Simulation summary

| Compound | Symmetry | Case | Theory | Remark | Result |
|---|---|---|---|---|---|
| LiB | P63/mmc | - | DFT (r2SCAN) | doubtful | mean Fermi speed 5.269 10⁵ m/s |
| tetragonal MgPd₃ | I4/mmm, tetragonal | - | DFT (LDA) | - | mean Fermi speed 2.737 10⁵ m/s |
| hexagonal LaGe (lanthanum monogermanide) | P6₃/mmc, hexagonal | B4-type starting model | DFT (r2SCAN) | doubtful | mean Fermi speed 2.956 10⁵ m/s |
| tetragonal I (elemental iodine) | I4/mmm, tetragonal | - | optB88-vdW | doubtful | mean Fermi speed 11.74 10⁵ m/s |
| 1T-silicon ditelluride | - | ε = +2.4% along [11̄00], all other strain components zero | HSE06+D3(BJ) | - | mean Fermi speed 4.968 10⁵ m/s; E_strain 3.929 meV atom⁻¹; tension-positive uniaxial stress 2.143 GPa |
| orthorhombic CaZn | Cmcm, orthorhombic | shear strain of +1.2% between the [100] and [010] directions | DFT (LDA) | doubtful | mean Fermi speed 4.210 10⁵ m/s |
| tetragonal AlCaNi₂ | P4/mmm, tetragonal | - | DFT (LDA) | doubtful | mean Fermi speed 4.114 10⁵ m/s |
| tetragonal Ag₂AuNi | P4/mmm, tetragonal | at a pressure of 1.5 GPa | DFT-PBEsol | - | mean Fermi speed 4.662 10⁵ m/s |
| cubic SnZn₃ | Pm3̄m, cubic | - | DFT (LDA) | doubtful | mean Fermi speed 13.50 10⁵ m/s |
| cubic CdPd | Pm3̄m, cubic | lattice fixed to that of PdIn | PBEsol+SOC | doubtful | mean Fermi speed 7.640 10⁵ m/s |
| hexagonal HfTe | P6₃/mmc, hexagonal | - | DFT (r2SCAN) | doubtful | mean Fermi speed 3.822 10⁵ m/s |
| tetragonal AlLaMgY | P4mm, tetragonal | lattice fixed to that of LaYAgAl | hybrid DFT (HSE06) | doubtful | mean Fermi speed 4.061 10⁵ m/s |
| anti-CdI2-type ditantalum carbide | - | - | v2-sregTM | doubtful | mean Fermi speed 4.267 10⁵ m/s |
| tetragonal HfHg₂Pd | P4/mmm, tetragonal | - | DFT (r2SCAN) | doubtful | mean Fermi speed 4.765 10⁵ m/s |
| hexagonal BaGe₂ (barium digermanide) | P6/mmm, hexagonal | - | hybrid DFT (HSE06) | doubtful | mean Fermi speed 6.545 10⁵ m/s |
| rhombohedral CaIPZr | R3m, rhombohedral | - | DFT (r2SCAN) | - | mean Fermi speed 1.688 10⁵ m/s |
| Sr2CoGe | R3m | +2% uniaxial strain along [0001], other dimensions held | PBEsol+SOC | doubtful | mean Fermi speed 2.550 10⁵ m/s |
| hexagonal AgCuIn₂ | P6̄m2, hexagonal | - | DFT (LDA) | doubtful | mean Fermi speed 9.781 10⁵ m/s |
| tetragonal Au₂CuP | P4/mmm, tetragonal | - | hybrid DFT (HSE06) | doubtful | mean Fermi speed 8.713 10⁵ m/s |
| AuGa | P21/m | - | DFT-PBEsol | doubtful | mean Fermi speed 9.125 10⁵ m/s |
| orthorhombic AgBi₂Sb | Pmmm, orthorhombic | - | DFT (LDA) | doubtful | mean Fermi speed 7.975 10⁵ m/s |
| tetragonal CdMoZr₂ | P4/mmm, tetragonal | - | DFT-PBEsol | doubtful | mean Fermi speed 3.624 10⁵ m/s |
| cubic AuV | Pm3̄m, cubic | - | TM | - | mean Fermi speed 4.169 10⁵ m/s; spin polarisation of the electronic states near the Fermi level 23.55 %; maximum spin magnetic moment on a single atom 1.969 μB; energy relative to the P21/m phase 162.6 meV atom⁻¹ |
| ZnIn2 | Fm-3m | - | DFT (LDA) | doubtful | mean Fermi speed 13.59 10⁵ m/s |
| orthorhombic ordered BaZn₀.₅Mg₀.₅ | Imm2, orthorhombic | lattice fixed to that of Ba₂ZnAl | hybrid DFT (HSE06) | - | mean Fermi speed 3.787 10⁵ m/s |
| cubic AgMgPd₂ | Fm3̄m, cubic | - | DFT (LDA) | doubtful | mean Fermi speed 9.212 10⁵ m/s |
| hexagonal LiO (dilithium peroxide) | P6₃/mmc, hexagonal | B4-type starting model | LDA (VWN) | doubtful | mean Fermi speed 1.844 10⁵ m/s |
| trigonal AuNiSn₂ | P3m1, trigonal | lattice fixed to that of AuNiIn₂ | DFT-PBEsol | doubtful | mean Fermi speed 5.987 10⁵ m/s |
| cubic Au₃Cu | Pm3̄m, cubic | - | hybrid DFT (HSE06) | - | mean Fermi speed 9.668 10⁵ m/s; polycrystalline shear modulus in the Voigt-Reuss-Hill approximation 32.92 GPa; Hill-averaged Young's modulus 91.67 GPa; c11 168.5 GPa; c12 128.4 GPa; c44 45.86 GPa |
| trigonal AgAuNiSn | P3m1, trigonal | at a pressure of 5 GPa | r²SCAN-L | doubtful | mean Fermi speed 5.964 10⁵ m/s |
| tetragonal Cu₂WZn | P4/mmm, tetragonal | - | r²SCAN-L | doubtful | mean Fermi speed 6.405 10⁵ m/s |
| rhombohedral NbPt | R3̄m, rhombohedral | - | r²SCAN-L | doubtful | mean Fermi speed 5.633 10⁵ m/s |